Q: What does RPBE//rev-vdW-DF2 give for the reaction N2H4* + Br* → NH2NH* + HBr* on Mo(110) precovered with 3.6 Br per nm² (1.12 nm² cell)?
A: The activation barrier with respect to the separately adsorbed reactants is 2.00 eV and the activation energy of the reverse reaction from the separately adsorbed products is 0.64 eV.

Task: estimate the ωB97X-D3(BJ) result for gaseous SiCpH3 (name: (cyclopentadienyl)silane).
Answer: largest hydrogen–silicon–hydrogen bond angle 110 °

Q: What does r2SCAN+rVV10 give for Dy/F co-substituted rutile TiO2 (1 Ti-site Dy and 1 O-site F per 8 f.u.) (lowest in energy of the arrangements tried, relaxed to σij = 0, Cm space group) (remark: not checked against measurements)?
A: The average bond length at the Ti sites is 1.934 Å, the shortest nearest-neighbour bond length at Ti sites is 1.822 Å, the Ti effective coordination number is 5.4, the largest deviation of Ti from its ideal lattice site is 0.28 Å, the average bond length at the Dy sites is 2.203 Å and the shortest nearest-neighbour bond length at Dy sites is 2.165 Å.

Task: estimate the scalar-relativistic ωB97M-V result for an isolated system of one neutral aluminum atom and one neutral potassium atom (lowest state found, E(AB) − E(A) − E(B)) (remark: not checked against measurements).
Answer: energy relative to the separated atoms at R = 0.9 Å 113.7 eV, energy relative to the separated atoms at R = 1 Å 79.97 eV, energy relative to the separated atoms at R = 1.1 Å 54.69 eV, energy relative to the separated atoms at R = 1.2 Å 37.21 eV, energy relative to the separated atoms at R = 1.3 Å 25.50 eV and energy relative to the separated atoms at R = 1.4 Å 17.75 eV

Task: estimate the RPBE//rev-vdW-DF2 result for cyclo[CH(Si)CHCHCHCH]/tetragonal MoSi2(112) (Si-terminated) (remark: the same calculation in rev-vdW-DF2 missed its lab check).
Answer: formation energy relative to SiH4(g), CH4(g) and H2(g) 6.45 eV

Task: estimate the transition-state theory with Eckart tunneling on ωB97M-V//ωB97X-D3(BJ) result for the gas-phase abstraction Rh(cod)Cp + H → Rh(cyclo[CH2CH2CHCHCH2CHCHCH])Cp + H2 (cod: 1,5-cyclooctadiene) (remark: not checked against measurements).
Answer: high-pressure-limit log₁₀(reaction efficiency per collision) at 100 °C -4.3, high-pressure-limit log₁₀(reaction efficiency per collision) at 200 °C -3.9, high-pressure-limit log₁₀(reaction efficiency per collision) at 300 °C -3.6 and high-pressure-limit log₁₀(reaction efficiency per collision) at 400 °C -3.4

Q: What does r2SCAN+rVV10 give for dimethylaluminum chloride on clean Ti(0001) (not dissociated, surface concentration 0.84E14 cm-2) (remark: this method missed its lab check; the slab's magnetism is unchecked; the slab's magnetism is probably much exaggerated; at best metastable, as a reacted form is lower in r2SCAN+rVV10)?
A: The adsorption energy with respect to 1/2 (AlMe2Cl)2(g) is -1.55 eV.

Q: What does harmonic transition-state theory on rev-vdW-DF2 give for the surface reaction Ti(CH3C(CH2)CH3)(CH3)Cl2(ads) → Ti(CH3)Cl2(ads) + CH3C(CH2)CH3(ads) on Al-terminated γ-TiAl(110) (remark: this method missed its lab check on barriers; no saddle, as the path falls straight to the products)?
A: The log10 of the rate constant of the forward reaction in s⁻¹ at 200 °C is 12.5, the log10 of the rate constant of the forward reaction in s⁻¹ at 300 °C is 13.0, the log10 of the rate constant of the forward reaction in s⁻¹ at 400 °C is 13.1 and the common logarithm of the rate constant of the back reaction in s⁻¹ per site, at 300 °C and unit coverages is 10.5.

Task: estimate the transition-state theory with Eckart tunneling on PBE0-D3(BJ)//ωB97X-D3(BJ) result for the silyl-transfer reaction PtCl2(CO)2 + SiH4 → Pt(SiH3)Cl(CO)2 + HCl in the gas phase (remark: not checked against measurements).
Answer: log10 k_HPL at 100 °C (k in cm³/molecule/s) -27.2, log10 k_HPL at 200 °C (k in cm³/molecule/s) -24.2, log10 k_HPL at 300 °C (k in cm³/molecule/s) -22.2 and log10 k_HPL at 400 °C (k in cm³/molecule/s) -20.8

Q: What does scalar-relativistic CCSD(T) give for an isolated pair of neutral C and Hf atoms (lowest electronic state found, head-on collision, by centre-of-mass energy) (remark: not checked against measurements; lacks spin-orbit coupling, which matters here; less sure, as one determinant describes the pair poorly)?
A: The minimum interatomic separation R_min in a collision at 30 eV is 1.048 Å.

Q: What does r²SCAN give for a Ga atom (bonded to 4 O; 3.34 Å from the defect) at an O vacancy (charge +2; the missing O was bonded to 1 In, 1 Ga and 2 Zn; nearest metals In at 2.4 Å, Zn at 2.4 Å, Ga at 2.6 Å, Zn at 3.0 Å and Zn at 3.2 Å) in InGaZnO4 quenched into the amorphous state at 270 K ps⁻¹ (remark: such values missed their lab check; a learned potential made the glass)?
A: The ⁷¹Ga C_Q is 26.8 MHz and the ηQ is 0.48.

Task: estimate the LDA on r2SCAN+rVV10 geometries result for tetragonal (P4mm) KNbO3(001) sandwiched between LaO-terminated LaNiO3(001) electrodes under short-circuit conditions (thickness 17 cation planes, terminated by NbO2, LaNiO3 in the cubic perovskite structure strained to match the ferroelectric, abrupt junctions, single-domain state) (remark: the same calculation in r2SCAN+rVV10 missed its lab check; sensitive to the k-mesh; carriers spilled into the film in r2SCAN+rVV10, so barriers and fields reflect a pinned band edge, not the interface; rough, as the potential in the film isn't linear; includes any change in the interface's bonding).
Answer: Φn(P away from electrode) − Φn(P toward electrode) 0.05 eV

Task: estimate the r2SCAN on HSE06 geometries result for the Mg_Si defect in beta-Si3N4 (space group P63/m, hexagonal) (charge 0, spin 1, about Cs symmetry, nucleus: Si with 4 N at 1.72 to 1.74 Å, 1.74 Å from the atom with the most spin).
Answer: site spin magnetisation (Voronoi-cell integration) -0.002 electrons

Task: estimate the GGA-PBEsol result for perovskite-type SrZrO3 in which calcium replaces 4 of the strontium atoms in 8 formula units (one quasi-random cell, stress-free, space group Pm, pseudocubic axes a ≤ b ≤ c, single domain at 0 K and fixed strain) (remark: not checked against measurements; the perovskite cell's tilts and polarity may come from its cation order; the cell is polar, so this may be a frozen ferroelectric's response).
Answer: ΔD/(ε0 ΔE) along a between E = ±1 MV/cm 49.0, polarization change ΔP along a under an applied field of 1 MV/cm 4.25 μC/cm2 and capacitive energy density at an a-axis electric field of 1 MV/cm 2.11 J/cm³

Task: estimate the transition-state theory on HSE06-D3(BJ)//r2SCAN+rVV10 result for tricarbonyl(trimethylenemethane)ruthenium adsorbed on a full inhibitor layer of (dimethylamino)trimethylsilane (bound by SiMe3(NMe2) + H* → SiC3H9* + C2H7N; 2.7 per nm²), less one molecule per cell, on W native oxide, modeled as a-WO3 with 4.1 OH/nm² (10 Pa gas pressure, 1.46 nm² cell) (remark: not checked against measurements; one patch of a glass that a learned potential made; with estimated vibrations).
Answer: log10 θeq of the intact molecule at 250 °C, neglecting reactions -6.6

Q: What does HSE06 at r2SCAN's lattice give for the (N_O–N_O) defect complex in ZnO (charge +2, C1 symmetry, local vibrational mode: the only one, mainly a stretch of N-N) (remark: its lab check passed, but had no case like this; the structure may be metastable in r2SCAN; the structure changed as it relaxed)?
A: The harmonic vibrational wavenumber is 2422 cm-1.